Simulation summary

C8H6N2O2 (space group P-1) | r²SCAN+rVV10 | energy separation between the two highest valence bands: 0.05 eV
Be3WN4 (space group Pmn21) | r2SCAN meta-GGA | energy separation between the two highest valence bands: 0.10 eV